r2SCAN-D4//ωB97X-D3(BJ) run on gas-phase reaction AlCl3 + HBr → AlBrCl2 + HCl (remark: the same calculation in ωB97M-V missed its lab check on activation energies; the saddle lies below the separated products) finished: singlet TS enthalpy relative to isolated reactants (T = 298 K) = -30.2 kJ/mol
r2SCAN-D4//ωB97X-D3(BJ) run on gas-phase reaction Nb(OH)2F3 + H2O → Nb(OH)3F2 + HF (remark: the same calculation in ωB97M-V missed its lab check on activation energies; the saddle lies below the separated products; a lower saddle may exist) finished: singlet TS enthalpy relative to isolated reactants (T = 298 K) = -1.3 kJ/mol
PW6B95-D3(BJ)//ωB97X-D3(BJ) run on exchange reaction WBr5(g) + SiCl4(g) → WBr4Cl(g) + SiBrCl3(g) (remark: not checked against measurements; strong spin-orbit coupling is left out) finished: enthalpic barrier at 298 K from infinitely separated reactants along the doublet reaction path = 75.6 kJ/mol
CCSD(T)//ωB97X-D3(BJ) run on gas-phase reaction GeCl4 + CH3SH → GeCl3SCH3 + HCl (remark: the same calculation in ωB97M-V missed its lab check on activation energies; its basis overbinds saddles with such heavy atoms, so the barrier is probably too low) finished: singlet TS enthalpy relative to isolated reactants (T = 298 K) = 103.7 kJ/mol
PBE0-D3(BJ)//ωB97X-D3(BJ) run on the gas-phase protolysis Sn(CH3)4 + PH3 → Sn(CH3)3(PH2) + CH4 (remark: the same calculation in ωB97M-V missed its lab check on activation energies) finished: singlet TS enthalpy relative to isolated reactants (T = 298 K) = 207.5 kJ/mol
PBE0-D3(BJ)//ωB97X-D3(BJ) run on gas-phase reaction WOF2I2 + HI → WOFI3 + HF (remark: the same calculation in ωB97M-V missed its lab check on activation energies) finished: singlet TS enthalpy relative to isolated reactants (T = 298 K) = 57.9 kJ/mol
PW6B95-D3(BJ)//ωB97X-D3(BJ) run on the gas-phase reaction HfCpCl3 + Si(OH)(OSiH3)3 → Hf(OH)Cl3 + Si(OSiH3)3(cyclo[CHCHCHCHCH]), second reactant: a molecular model of a lone silanol; surface modeled: silica (remark: not checked against measurements; the saddle lies below the separated products; another of the model's groups binds in the highest saddle, which may lie too low) finished: singlet TS enthalpy relative to isolated reactants (T = 298 K) = 100.2 kJ/mol
PBE0-D3(BJ)//ωB97X-D3(BJ) run on the gas-phase abstraction Rh(MeCp)(chd) + Cl → Rh(cyclo[C(CH2)CHCHCHCH])(chd) + HCl, chd: 1,3-cyclohexadiene (remark: the same calculation in ωB97M-V missed its lab check on activation energies; the saddle lies below the separated products; a lower saddle may exist) finished: enthalpic barrier at 298 K from infinitely separated reactants along the doublet reaction path = -82.0 kJ/mol
ωB97M-V//ωB97X-D3(BJ) run on gas-phase reaction IrCl3 + H2O2 → Ir(OOH)Cl2 + HCl (remark: this method missed its lab check on activation energies; the saddle lies below the separated products; strong spin-orbit coupling is left out) finished: enthalpy barrier at 298 K with respect to the free reactants on the triplet potential energy surface = -28.6 kJ/mol
ωB97M-V//ωB97X-D3(BJ) run on the gas-phase protolysis Rh(CH2CHCHCH2)Cp + HI → Rh(CH2CHCHCH2)I + CpH (remark: this method missed its lab check on activation energies; the saddle lies below the separated products) finished: singlet TS enthalpy relative to isolated reactants (T = 298 K) = 66.8 kJ/mol
r2SCAN-D4//ωB97X-D3(BJ) run on gas-phase reaction SiF3CH3 + HF → SiF4 + CH4 (remark: the same calculation in ωB97M-V missed its lab check on activation energies) finished: singlet TS enthalpy relative to isolated reactants (T = 298 K) = 122.9 kJ/mol
ωB97M-V//ωB97X-D3(BJ) run on exchange reaction SiH3N(CH3)2(g) + SnCl4(g) → SiH2ClN(CH3)2(g) + SnHCl3(g) (remark: not checked against measurements) finished: singlet TS enthalpy relative to isolated reactants (T = 298 K) = 88.0 kJ/mol
r2SCAN-D4//ωB97X-D3(BJ) run on PH3 oxidative addition at Rh(Me-amd)(CO)2 forming RhH(Me-amd)(PH2)(CO)2 in the gas phase, Me-amd: N,N'-dimethylacetamidinate (remark: the same calculation in ωB97M-V missed its lab check on activation energies) finished: singlet TS enthalpy relative to isolated reactants (T = 298 K) = 47.3 kJ/mol
r2SCAN-D4//ωB97X-D3(BJ) run on the gas-phase protolysis NbCl5 + CH3C(O)OH → Nb(CH3C(O)O)Cl4 + HCl (remark: the same calculation in ωB97M-V missed its lab check on activation energies) finished: singlet TS enthalpy relative to isolated reactants (T = 298 K) = -3.5 kJ/mol
ωB97M-V//ωB97X-D3(BJ) run on exchange reaction SiH2ICH2CH3(g) + Zn(C2H5)2(g) → SiH2(CH2CH3)2(g) + Zn(C2H5)I(g) (remark: not checked against measurements) finished: singlet TS enthalpy relative to isolated reactants (T = 298 K) = 81.0 kJ/mol
r2SCAN-D4//ωB97X-D3(BJ) run on gas-phase oxygen atom transfer reaction Ru(CH2CHCHCH2)(CO)2 + N2O → RuO(CH2CHCHCH2)(CO)2 + N2 (remark: the same calculation in ωB97M-V missed its lab check on activation energies; a far lower saddle may exist) finished: singlet TS enthalpy relative to isolated reactants (T = 298 K) = 97.4 kJ/mol